First-principles data

formula, space group, method, ΔE(VB1–VB2) [eV]
Li2SmSbSe4, P2/m, r2SCAN, 1.19
PaIBr6, C2/m, r2SCAN+rVV10, 0.02
hafnium(IV) nitride, R-3m, r2SCAN, 1.21
Rb2MgH4, Pnma, r2SCAN, 0.00
AuScGeS3, Cmcm, r2SCAN, 0.61
C8H34Al2N6O16P4, P-1, r2SCAN+rVV10, 0.04
Sr3CrN4, Pnma, r2SCAN, 0.00
Na2Se2O7, P-1, r2SCAN, 0.04
Na2(NH3)8P3H3, P21/m, r2SCAN+rVV10, 0.01
C12H6Cl2N4O5, P-1, r2SCAN+rVV10, 0.02
Ag2PbMgCl6, R3, r2SCAN+rVV10, 0.00
Pb2PtO4, Pbam, r2SCAN, 0.00
KNdSiSe4, P21, r2SCAN+rVV10, 0.05
C18H9N5, P-1, r2SCAN+rVV10, 0.00
Cs2CaI3Br, Immm, r2SCAN+rVV10, 0.00
C6H10Cl6N4Sn, P21/c, r2SCAN+rVV10, 0.00